We ran r²SCAN+rVV10 on a slab model of the orthorhombic Pca21 HfO2 (101) surface (free-standing, 8 cation layers) (polar axis along c, 1 H2O adsorbed on each surface and 1 H⁺ transferred from the positive to the negative surface per 36 Å² cell) (remark: not checked against measurements) and found that its ECN of cation layer 1 from the P+ surface is 5.3, its ECN of cation layer 2 from the P+ surface is 6.8, its ECN of cation layer 3 from the P+ surface is 6.8, its ECN of cation layer 4 from the P+ surface is 6.7, its ECN of cation layer 5 from the P+ surface is 6.8 and its ECN of cation layer 6 from the P+ surface is 6.8.
We ran r²SCAN+rVV10 on a slab model of the orthorhombic Pca21 Hf0.5Zr0.5O2 (111) surface (free-standing, 2 cation layers) (Ps along c, interleaved Hf and Zr atomic layers, nothing adsorbed) (remark: not checked against measurements) and found that its ECN of cation layer 1 from the P+ surface is 5.6 and its ECN of cation layer 2 from the P+ surface is 5.7.
When a free-standing (100) film of 5 cation layers cut from body-centred tetragonal (P42/mnm) GaN (bare slab, Miller indices for a 5.5 × 5.5 × 3.2 Å cell) is calculated with r²SCAN+rVV10 (remark: not checked against measurements), the layer-resolved ECoN averaged over both slab faces, cation layer 1 from the surface is 3.4, the layer-resolved ECoN averaged over both slab faces, cation layer 2 from the surface is 3.9 and the layer-resolved ECoN averaged over both slab faces, cation layer 3 from the surface is 4.0.
We ran r²SCAN+rVV10 on a free-standing (011) film of 8 cation layers cut from polar orthorhombic (Pca21) ZrO2 (polar axis c, with 1 × (O added as a peroxide) on each face per 38 Å² cell, faces named by its polarization as cut) (remark: not checked against measurements; the film left that phase as it relaxed, and what it became depends on the search) and found that its ECN of cation layer 1 from the P+ surface is 5.8, its ECN of cation layer 2 from the P+ surface is 6.9, its ECN of cation layer 3 from the P+ surface is 6.2, its ECN of cation layer 4 from the P+ surface is 6.4, its ECN of cation layer 5 from the P+ surface is 6.4 and its ECN of cation layer 6 from the P+ surface is 6.2.
We ran r²SCAN+rVV10 on the 6-cation-layer free-standing (001) slab of C2/m θ-Al2O3 (planes indexed in a 11.8 × 2.9 × 5.6 Å lattice, (2×1) surface mesh, loading of 2 HF/34 Å² on each face) (remark: not checked against measurements) and found that its layer-resolved ECoN averaged over both slab faces, cation layer 1 from the surface is 4.8, its layer-resolved ECoN averaged over both slab faces, cation layer 2 from the surface is 4.9 and its layer-resolved ECoN averaged over both slab faces, cation layer 3 from the surface is 4.9.
We ran r²SCAN+rVV10 on a free-standing (100) film of 5 cation layers cut from body-centred tetragonal (P42/mnm) ZnO (bare slab, Miller indices for a 5.5 × 5.5 × 3.3 Å cell) (remark: not checked against measurements) and found that its layer-resolved ECoN averaged over both slab faces, cation layer 1 from the surface is 3.4, its layer-resolved ECoN averaged over both slab faces, cation layer 2 from the surface is 3.9 and its layer-resolved ECoN averaged over both slab faces, cation layer 3 from the surface is 3.9.
When a free-standing slab model of the anatase (I41/amd) TiO2 (110) surface containing 6 cation layers (clean surface) is calculated with r²SCAN+rVV10 (remark: not checked against measurements), the layer-resolved ECoN averaged over both slab faces, cation layer 1 from the surface is 4.0, the layer-resolved ECoN averaged over both slab faces, cation layer 2 from the surface is 5.3 and the layer-resolved ECoN averaged over both slab faces, cation layer 3 from the surface is 5.8.
We ran r²SCAN+rVV10 on a freestanding rutile-type SnO2 (P42/mnm) nanosheet with (110) faces and a thickness of 5 cation layers (clean surface) (remark: not checked against measurements) and found that its layer-resolved ECoN averaged over both slab faces, cation layer 1 from the surface is 5.35, its layer-resolved ECoN averaged over both slab faces, cation layer 2 from the surface is 6.0 and its layer-resolved ECoN averaged over both slab faces, cation layer 3 from the surface is 6.0.